First-principles data

Formula & Space group & Theory & Result \\
\hline
rhombohedral BiPt8Ca3 & No. 160 & r2SCAN & unscreened plasma energy of free electrons 3.35 eV; least unscreened plasma energy over polarisations 2.88 eV; lowest plasmon 11.68 eV; plasmonic quality −ε1/ε2 at 633 nm 0.02; sunlight absorbed by an opaque piece 40 %; daylight through a 10 nm film 22 % \\
Ti4C3 & C2/m & r2SCAN & unscreened plasma energy of free electrons 3.19 eV; least unscreened plasma energy over polarisations 2.79 eV; lowest plasmon 12.46 eV; sunlight absorbed by an opaque piece 50 %; daylight through a 10 nm film 29 %; width of hyperbolic range 0.00 eV \\
hexagonal In3CuCa3Si2 & No. 189 & r2SCAN & unscreened plasma energy of free electrons 3.03 eV; least unscreened plasma energy over polarisations 2.93 eV; lowest plasmon 12.86 eV; sunlight absorbed by an opaque piece 43 %; daylight through a 10 nm film 16 %; width of hyperbolic range 0.00 eV \\
tetragonal Al2PdCo & No. 123 & r2SCAN & unscreened plasma energy of free electrons 6.41 eV; least unscreened plasma energy over polarisations 5.54 eV; lowest plasmon 18.49 eV; sunlight absorbed by an opaque piece 42 %; daylight through a 10 nm film 46 %; width of hyperbolic range 0.00 eV \\
monoclinic Pt2Ba2Sb & No. 15 & r2SCAN+rVV10 & unscreened plasma energy of free electrons 2.25 eV; least unscreened plasma energy over polarisations 1.61 eV; lowest plasmon 11.68 eV; sunlight absorbed by an opaque piece 54 %; daylight through a 10 nm film 33 %; width of hyperbolic range 0.12 eV \\
tetragonal Pt2YB2C & No. 139 & r2SCAN & unscreened plasma energy of free electrons 5.24 eV; least unscreened plasma energy over polarisations 5.08 eV; lowest plasmon 18.40 eV; sunlight absorbed by an opaque piece 51 %; daylight through a 10 nm film 38 %; width of hyperbolic range 0.00 eV \\
hexagonal Al3PtCa3Ge2 & No. 189 & r2SCAN & unscreened plasma energy of free electrons 3.31 eV; least unscreened plasma energy over polarisations 2.90 eV; lowest plasmon 14.22 eV; sunlight absorbed by an opaque piece 50 %; daylight through a 10 nm film 21 %; width of hyperbolic range 0.00 eV \\
orthorhombic ordered MgIn0.5Al0.5 & No. 47 & r2SCAN & unscreened plasma energy of free electrons 8.92 eV; least unscreened plasma energy over polarisations 8.72 eV; lowest plasmon 12.32 eV; plasmonic quality −ε1/ε2 at 633 nm 0.94; sunlight absorbed by an opaque piece 18 %; daylight through a 10 nm film 11 % \\
TaNbVW & F-43m & r2SCAN & unscreened plasma energy of free electrons 5.03 eV; lowest plasmon 14.93 eV; sunlight absorbed by an opaque piece 37 %; daylight through a 10 nm film 21 %; mean interband ε2 from 800 to 2500 nm 48 \\
VCu3Zn2 & P4/mmm & r2SCAN & unscreened plasma energy of free electrons 5.52 eV; least unscreened plasma energy over polarisations 3.67 eV; lowest plasmon 13.04 eV; plasmonic quality −ε1/ε2 at 633 nm 0.44; sunlight absorbed by an opaque piece 31 %; daylight through a 10 nm film 24 % \\
orthorhombic Zn3PtIr2Y2La & No. 38 & r2SCAN & unscreened plasma energy of free electrons 3.45 eV; least unscreened plasma energy over polarisations 2.93 eV; lowest plasmon 13.38 eV; plasmonic quality −ε1/ε2 at 633 nm 0.22; sunlight absorbed by an opaque piece 39 %; daylight through a 10 nm film 25 % \\
orthorhombic Ru3MoP2 & No. 26 & r2SCAN & unscreened plasma energy of free electrons 1.84 eV; least unscreened plasma energy over polarisations 1.35 eV; sunlight absorbed by an opaque piece 41 %; daylight through a 10 nm film 13 %; width of hyperbolic range 0.00 eV; mean interband ε2 from 800 to 2500 nm 38 \\
tetragonal Au2Yb & No. 139 & r2SCAN & unscreened plasma energy of free electrons 3.60 eV; lowest plasmon 11.88 eV; plasmonic quality −ε1/ε2 at 633 nm 0.02; sunlight absorbed by an opaque piece 43 %; daylight through a 10 nm film 26 %; mean interband ε2 from 800 to 2500 nm 22 \\
tetragonal PtZrHf2 & No. 123 & r2SCAN & unscreened plasma energy of free electrons 4.24 eV; least unscreened plasma energy over polarisations 3.63 eV; lowest plasmon 12.96 eV; plasmonic quality −ε1/ε2 at 633 nm 0.41; sunlight absorbed by an opaque piece 37 %; daylight through a 10 nm film 21 % \\
orthorhombic Rh2SiSb & No. 26 & r2SCAN & unscreened plasma energy of free electrons 3.68 eV; least unscreened plasma energy over polarisations 2.67 eV; lowest plasmon 19.65 eV; sunlight absorbed by an opaque piece 52 %; daylight through a 10 nm film 20 %; width of hyperbolic range 0.18 eV \\
tetragonal Zn5ScCa4 & No. 123 & r2SCAN & unscreened plasma energy of free electrons 5.03 eV; least unscreened plasma energy over polarisations 4.23 eV; lowest plasmon 11.89 eV; plasmonic quality −ε1/ε2 at 633 nm 0.31; sunlight absorbed by an opaque piece 35 %; daylight through a 10 nm film 39 % \\
orthorhombic Zn3IrZr4 & No. 47 & r2SCAN & unscreened plasma energy of free electrons 3.16 eV; least unscreened plasma energy over polarisations 2.66 eV; lowest plasmon 15.07 eV; plasmonic quality −ε1/ε2 at 633 nm 0.05; sunlight absorbed by an opaque piece 42 %; daylight through a 10 nm film 21 % \\
tetragonal Cu3MgSr2Ge4 & No. 115 & r2SCAN & unscreened plasma energy of free electrons 4.73 eV; least unscreened plasma energy over polarisations 3.43 eV; lowest plasmon 13.49 eV; plasmonic quality −ε1/ε2 at 633 nm 0.84; sunlight absorbed by an opaque piece 39 %; daylight through a 10 nm film 55 % \\
tetragonal Zn5Ag3Sr2 & No. 115 & r2SCAN & unscreened plasma energy of free electrons 5.13 eV; least unscreened plasma energy over polarisations 4.22 eV; lowest plasmon 9.29 eV; plasmonic quality −ε1/ε2 at 633 nm 1.5; sunlight absorbed by an opaque piece 23 %; daylight through a 10 nm film 34 % \\
monoclinic Pt2Sc3Si4 & No. 12 & r2SCAN & unscreened plasma energy of free electrons 3.09 eV; least unscreened plasma energy over polarisations 2.41 eV; lowest plasmon 17.46 eV; sunlight absorbed by an opaque piece 45 %; daylight through a 10 nm film 25 %; width of hyperbolic range 0.00 eV \\
SrCa2LaTe4 & P2/m & r2SCAN+rVV10 & unscreened plasma energy of free electrons 2.87 eV; least unscreened plasma energy over polarisations 2.71 eV; lowest plasmon 1.09 eV; interband onset 0.78 eV; width of clear window above plasmon 0.00 eV; sunlight absorbed by an opaque piece 76 % \\
orthorhombic VTi2Si6 & No. 21 & r2SCAN & unscreened plasma energy of free electrons 4.17 eV; least unscreened plasma energy over polarisations 3.79 eV; lowest plasmon 19.83 eV; sunlight absorbed by an opaque piece 49 %; daylight through a 10 nm film 24 %; width of hyperbolic range 0.00 eV \\
LaPtAl4Ge2 & R-3m & r2SCAN & unscreened plasma energy of free electrons 3.39 eV; least unscreened plasma energy over polarisations 2.34 eV; lowest plasmon 15.39 eV; sunlight absorbed by an opaque piece 50 %; daylight through a 10 nm film 21 %; width of hyperbolic range 0.00 eV \\
orthorhombic GaWHf & No. 59 & r2SCAN & unscreened plasma energy of free electrons 4.49 eV; least unscreened plasma energy over polarisations 3.38 eV; lowest plasmon 19.14 eV; sunlight absorbed by an opaque piece 44 %; daylight through a 10 nm film 24 %; width of hyperbolic range 0.00 eV \\
Sr2LaRh4Sn3 & P-4m2 & r2SCAN & unscreened plasma energy of free electrons 2.37 eV; least unscreened plasma energy over polarisations 0.95 eV; lowest plasmon 12.89 eV; sunlight absorbed by an opaque piece 48 %; daylight through a 10 nm film 27 %; width of hyperbolic range 0.00 eV \\
Ta4MoRh & P4/mmm & r2SCAN & unscreened plasma energy of free electrons 5.24 eV; least unscreened plasma energy over polarisations 4.14 eV; lowest plasmon 21.97 eV; plasmonic quality −ε1/ε2 at 633 nm 0.25; sunlight absorbed by an opaque piece 36 %; daylight through a 10 nm film 18 % \\
LaSc2Pd9 & P4/mmm & r2SCAN & unscreened plasma energy of free electrons 3.96 eV; least unscreened plasma energy over polarisations 3.53 eV; lowest plasmon 9.65 eV; sunlight absorbed by an opaque piece 49 %; daylight through a 10 nm film 13 %; width of hyperbolic range 0.00 eV \\
hexagonal Sn2ZnCuBa2 & No. 187 & r2SCAN & unscreened plasma energy of free electrons 3.05 eV; least unscreened plasma energy over polarisations 0.35 eV; lowest plasmon 2.39 eV; width of clear window above plasmon 0.00 eV; plasmonic quality −ε1/ε2 at 633 nm 0.43; sunlight absorbed by an opaque piece 52 % \\
tetragonal ordered Hf0.5Ti2.5Fe2 & No. 123 & r2SCAN & unscreened plasma energy of free electrons 3.12 eV; least unscreened plasma energy over polarisations 2.05 eV; lowest plasmon 10.03 eV; sunlight absorbed by an opaque piece 43 %; daylight through a 10 nm film 14 %; width of hyperbolic range 0.00 eV \\
LaNiCu2Ga & Imm2 & r2SCAN & unscreened plasma energy of free electrons 5.07 eV; least unscreened plasma energy over polarisations 3.20 eV; lowest plasmon 12.81 eV; plasmonic quality −ε1/ε2 at 633 nm 0.57; sunlight absorbed by an opaque piece 33 %; daylight through a 10 nm film 26 % \\
tetragonal AlIr2TiY & No. 119 & r2SCAN & unscreened plasma energy of free electrons 3.69 eV; least unscreened plasma energy over polarisations 3.31 eV; lowest plasmon 15.12 eV; sunlight absorbed by an opaque piece 45 %; daylight through a 10 nm film 24 %; width of hyperbolic range 0.00 eV \\
Rh4PdBe5 & P4/mmm & r2SCAN & unscreened plasma energy of free electrons 7.28 eV; least unscreened plasma energy over polarisations 6.07 eV; lowest plasmon 23.01 eV; plasmonic quality −ε1/ε2 at 633 nm 0.79; sunlight absorbed by an opaque piece 30 %; daylight through a 10 nm film 40 % \\